Simulation summary

According to r2SCAN+U, Np3O7F (space group Cmmm) has an electrons per atom (filled shells, Np 6d) of 1.4, a band centre from the valence band top (filled shells, Np 6d) of -4.21 eV, an electrons per atom (filled shells, Np 5f) of 3.5, a band centre from the valence band top (filled shells, Np 5f) of -1.98 eV, an electrons per atom (filled shells, O 2p) of 4.5 and a band centre from the valence band top (filled shells, O 2p) of -3.19 eV. According to r2SCAN, Zr2RuPdSb2 (space group I-42d) has an electrons per atom (filled shells, Zr 4d) of 3.0, a band centre from the valence band top (filled shells, Zr 4d) of -2.00 eV, an electrons per atom (filled shells, Ru 4d) of 7.5, a band centre from the valence band top (filled shells, Ru 4d) of -1.90 eV, an electrons per atom (filled shells, Pd 4d) of 9.2 and a band centre from the valence band top (filled shells, Pd 4d) of -3.94 eV. At the r2SCAN level, In₂LaCa₃ (space group No. 26) shows an electrons per atom (filled shells, La 5d) of 2.2, a band centre from the Fermi level (filled shells, La 5d) of -1.18 eV, an electrons per atom (filled shells, La 4f) of 0.1, a band centre from the Fermi level (filled shells, La 4f) of -0.66 eV, an electrons per atom (filled shells, In 5s) of 1.5 and a band centre from the Fermi level (filled shells, In 5s) of -5.21 eV. At the r2SCAN level, CoNb₄As (space group No. 124) shows an electrons per atom (filled shells, As 4p) of 3.5 and a band centre from the Fermi level (filled shells, As 4p) of -4.99 eV. At the r2SCAN level, Ga₃CoLa (space group No. 107) shows an electrons per atom (filled shells, La 5d) of 2.2, a band centre from the Fermi level (filled shells, La 5d) of -2.36 eV, an electrons per atom (filled shells, La 4f) of 0.2, a band centre from the Fermi level (filled shells, La 4f) of -1.43 eV, an electrons per atom (filled shells, Co 3d) of 7.8 and a band centre from the Fermi level (filled shells, Co 3d) of -1.79 eV. According to r2SCAN+U, CoFeP₂O₈ (space group No. 1) has an electrons per atom (filled shells, O 2p) of 5.1 and a band centre from the valence band top (filled shells, O 2p) of -2.96 eV. According to r2SCAN+rVV10, C8H22N8NiO10 (space group P-1) has an electrons per atom (filled shells, N 2p) of 4.0, a band centre from the valence band top (filled shells, N 2p) of -5.67 eV, an electrons per atom (filled shells, H 1s) of 0.5 and a band centre from the valence band top (filled shells, H 1s) of -7.49 eV. At the r2SCAN level, SrPtIn (space group P-62m) shows an electrons per atom (filled shells, Pt 5d) of 9.3, a band centre from the Fermi level (filled shells, Pt 5d) of -2.94 eV, an electrons per atom (filled shells, In 5s) of 1.4, a band centre from the Fermi level (filled shells, In 5s) of -5.43 eV, an electrons per atom (filled shells, In 5p) of 2.3 and a band centre from the Fermi level (filled shells, In 5p) of -2.60 eV. At the r2SCAN+rVV10 level, AgYTeS (space group No. 166) shows an electrons per atom (filled shells, Ag 4d) of 9.9, a band centre from the valence band top (filled shells, Ag 4d) of -3.90 eV, an electrons per atom (filled shells, Y 4d) of 1.8, an electrons per atom (filled shells, Te 5s) of 1.8, a band centre from the valence band top (filled shells, Te 5s) of -11.03 eV and an electrons per atom (filled shells, Te 5p) of 4.8. According to r2SCAN, Sn₂Ni₂TaSc (space group No. 160) has an electrons per atom (filled shells, Sn 5s) of 1.4, a band centre from the valence band top (filled shells, Sn 5s) of -7.87 eV, an electrons per atom (filled shells, Sn 5p) of 3.2 and a band centre from the valence band top (filled shells, Sn 5p) of -2.80 eV. At the r2SCAN+rVV10 level, Bi₂SnSc₆Te₃ (space group No. 12) shows an electrons per atom (filled shells, Sc 3d) of 1.9, a band centre from the Fermi level (filled shells, Sc 3d) of -2.61 eV, an electrons per atom (filled shells, Sn 5s) of 1.5, a band centre from the Fermi level (filled shells, Sn 5s) of -7.76 eV, an electrons per atom (filled shells, Sn 5p) of 3.4 and a band centre from the Fermi level (filled shells, Sn 5p) of -2.12 eV. At the r2SCAN level, MnVAs₂ (space group No. 164) shows an electrons per atom (filled shells, As 4p) of 3.9 and a band centre from the Fermi level (filled shells, As 4p) of -3.74 eV. At the r2SCAN+rVV10 level, SO₃ (space group No. 40) shows an electrons per atom (filled shells, S 3p) of 1.4, a band centre from the valence band top (filled shells, S 3p) of -5.89 eV, an electrons per atom (filled shells, O 2p) of 4.6 and a band centre from the valence band top (filled shells, O 2p) of -2.54 eV. At the r2SCAN+rVV10 level, C₂₀H₈F₁₂N₂O₈Ru₂ (space group No. 2) shows an electrons per atom (filled shells, N 2p) of 3.3, a band centre from the valence band top (filled shells, N 2p) of -5.44 eV, an electrons per atom (filled shells, H 1s) of 0.7, a band centre from the valence band top (filled shells, H 1s) of -6.76 eV, an electrons per atom (filled shells, Ru 4d) of 6.5 and a band centre from the valence band top (filled shells, Ru 4d) of -2.43 eV. At the r2SCAN level, V₄Ge₂CN (space group No. 164) shows an electrons per atom (filled shells, C 2p) of 3.3, a band centre from the Fermi level (filled shells, C 2p) of -4.65 eV, an electrons per atom (filled shells, N 2p) of 4.1 and a band centre from the Fermi level (filled shells, N 2p) of -6.41 eV. According to r2SCAN+rVV10, C34H28CoN4O10 (space group P-1) has an electrons per atom (filled shells, N 2p) of 3.1, a band centre from the valence band top (filled shells, N 2p) of -6.13 eV, an electrons per atom (filled shells, H 1s) of 0.6, a band centre from the valence band top (filled shells, H 1s) of -7.31 eV, an electrons per atom (filled shells, Co 3d) of 7.2 and a band centre from the valence band top (filled shells, Co 3d) of -1.79 eV.